compound; space group; case; functional; result
LaSc2; P-3m1; -; DFT-r2SCAN; "nearest neighbours (Sc–Sc) 3.24 Å; nearest neighbours (La–La) 3.42 Å"
Ti4MoFe3; P4/mmm; -; DFT-r2SCAN; "mean Bader charge (Ti) 1.25 e; mean Bader charge (Mo) -1.05 e; mean Bader charge (Fe) -1.32 e"
ErCr4Al8; I4/mmm; -; DFT-r2SCAN; bulk modulus 99 GPa
TmScIn2Te4; P2/m; -; r2SCAN+rVV10; "mean Bader basin volume (Tm) 16.5 Å³; mean Bader basin volume (Sc) 12.3 Å³; mean Bader basin volume (In) 28.6 Å³; mean Bader basin volume (Te) 41.0 Å³"
Zr3Ni2Ru; P4/mmm; Ru-99 Moessbauer spectrometry; DFT-r2SCAN; "isomer shift against Ru metal (Ru) 0.02 mm/s; quadrupole coupling (Ru) 0.03 mm/s; field gradient Vzz (Ru) 0.41 ×10²¹ V/m²; field gradient's asymmetry (Ru) 0.00"
HfZr3Sb4; P3m1; -; DFT-r2SCAN; "nearest neighbours (Hf–Sb) 2.85 Å; nearest neighbours (Zr–Sb) 2.87 Å"
calcium nitride bromide; R-3m; -; DFT-r2SCAN; "electron mass (in the ab plane) 0.59 m_e; electron mass (along c) 0.65 m_e"
Mg4Zn3Sn; P4/mmm; -; DFT-r2SCAN; "mean Bader basin volume (Mg) 6.9 Å³; mean Bader basin volume (Zn) 28.5 Å³; mean Bader basin volume (Sn) 38.1 Å³"
In5S8; F-43m; -; DFT-r2SCAN; "unscreened plasma energy of free electrons 1.02 eV; lowest plasmon 0.83 eV; width of clear window above plasmon 0.00 eV; sunlight absorbed by an opaque piece 80 %; daylight through a 10 nm film 83 %; mean interband ε2 from 800 to 2500 nm 2.2"
NbNi6Cu; P-6m2; -; DFT-r2SCAN; "colour CIELAB (L*) 83; colour CIELAB (a*) 0.00; colour CIELAB (b*) 0.00; colour CIELAB (C*) 0.00"
Mg2Au5; C2/c; -; DFT-r2SCAN; states at Fermi level with spin-orbit coupling 0.27 per eV per atom
CaScNi2Si4; Amm2; -; DFT-r2SCAN; "colour CIELAB (L*) 74; colour CIELAB (a*) -1; colour CIELAB (b*) -1; colour CIELAB (C*) 1"
KNaTeO3·3H2O; P31c; -; r2SCAN + spin-orbit coupling; r2SCAN gap with the coupling 4.53 eV
Li2Tl3InI6; C2/m; -; r2SCAN+rVV10; "nearest neighbours (Li–I) 2.92 Å; nearest neighbours (Tl–I) 3.33 Å; nearest neighbours (In–I) 3.35 Å"
Zr(SO4)2·4H2O; Fddd; -; r2SCAN+rVV10; "hole mass (along c) 5.6 m_e; hole mass (along b) 6.6 m_e; hole mass (along a) 7.5 m_e"
Li7Pb2; P-3m1; -; DFT-r2SCAN; "elastic constant (C11) 64.4 GPa; elastic constant (C12) 15.3 GPa; elastic constant (C13) 1.5 GPa; elastic constant (C33) 67.7 GPa; elastic constant (C44) 16.1 GPa; elastic constant (C14) -8.6 GPa"
tantalum(IV) telluride; Pnma; -; r2SCAN+rVV10; "colour CIELAB (L*) 66; colour CIELAB (a*) 6; colour CIELAB (b*) 2; colour CIELAB (C*) 6"
CuO; I4/m; -; DFT-r2SCAN; mean electron effective mass 1.20 m_e
Ba2GaTeS5; Cmc21; -; r2SCAN+rVV10; states at Fermi level with spin-orbit coupling 0.06 per eV per atom
LiTlHgF6; P-31c; -; DFT-r2SCAN; "electron density of states mass 0.49 m_e; effective density of conduction states at 300 K 8.6e+18 per cm³; distance to the next conduction band 1.44 eV; hole mass 2.4 m_e; hole density of states mass 11 m_e; effective density of valence states at 300 K 8.7e+20 per cm³"
Hg2Zn2O2(SeO4)2·H2O; Pbcm; -; DFT-r2SCAN; "electron mass (along b) 0.33 m_e; electron mass (along a) 0.35 m_e; electron mass (along c) 0.49 m_e"
CeMg2Si2; P4/mmm; -; DFT-r2SCAN; "colour CIELAB (L*) 76; colour CIELAB (a*) -3; colour CIELAB (b*) -1; colour CIELAB (C*) 3"
Ti4SiC2Sb; P-6m2; -; DFT-r2SCAN; "quadrupole coupling size (Sb) 348 MHz; highest NQR line (Sb) 104 MHz"
MFM-300(V(IV)) (C16H6O10V2); -; -; r2SCAN+rVV10; "other spins edge below the valence band top 1.30 eV; other spins edge above the conduction band bottom 0.76 eV"
C17H19NO3; P21; -; r2SCAN+rVV10; "electrons per atom (filled shells, C 2p) 2.7; band centre from the valence band top (filled shells, C 2p) -5.36 eV; electrons per atom (filled shells, H 1s) 0.6; band centre from the valence band top (filled shells, H 1s) -6.02 eV; electrons per atom (filled shells, O 2p) 4.5; band centre from the valence band top (filled shells, O 2p) -4.08 eV"
Ni3Rh4Ir2; C2/m; -; DFT-r2SCAN; "mean Bader basin volume (Ni) 10.2 Å³; mean Bader basin volume (Rh) 13.8 Å³; mean Bader basin volume (Ir) 15.2 Å³"
Sr2ZrOsO6; C2/m; -; DFT-r2SCAN; states at Fermi level with spin-orbit coupling 0.23 per eV per atom
Ni3Ir2Ga3; Cmmm; -; DFT-r2SCAN; "unscreened plasma energy of free electrons 3.85 eV; least unscreened plasma energy over polarisations 3.35 eV; lowest plasmon 18.88 eV; plasmonic quality −ε1/ε2 at 633 nm 0.27; sunlight absorbed by an opaque piece 39 %; daylight through a 10 nm film 23 %"
YPuS3; Pnma; -; r2SCAN shifted to the HSE06 gap; "refractive index at long wavelengths 2.86; electronic permittivity 8.17; refractive index at 589 nm 2.59; birefringence at long wavelengths 0.117; birefringence at 589 nm 0.490; onset of direct absorption at 1 per μm 1.23 eV"
NpO(PO4); Pnma; -; r2SCAN+U; net magnetic moment 0.00 μB/atom
Cs2Mo3O10; C2/c; -; DFT-r2SCAN; "bulk over shear modulus 2.56; longitudinal sound speed 2.83 km/s; transverse sound speed 1.43 km/s; mean sound speed 1.61 km/s; Debye temperature 178 K; minimum lattice thermal conductivity 0.44 W/(m K)"
ordered Mg2.5Zn0.5Rh2; P4/mmm; -; DFT-r2SCAN; "reflectance (450 nm) 54 %; reflectance (550 nm) 66 %; reflectance (633 nm) 69 %; reflectance (650 nm) 69 %"